Simulation summary

Compound & Symmetry & System & Method & Remark & Log10 of the defect's own diffusion coefficient in cm²/s at 300 °C (in the basal plane) \\
\hline
tetragonal MoSi$_{2}$ (moly disilicide) & No. 139 & Mo–vacancy pair on the Si sublattice & RPBE + transition-state theory with r2SCAN vibrations & the same calculation in r2SCAN missed its lab check on diffusion in compounds; uses lower magnetic states in which it wasn't relaxed & -12.9 \\